Simulation summary

| compound | symmetry | system | method | substitution energy [eV] |
|---|---|---|---|---|
| Cr₂₃C₆ | Fm3̄m, #225 | Zr_Cr center (12-fold site), 1 in every 23 substituted | SevenNet-l3i5 (machine-learned potential) | 0.75 |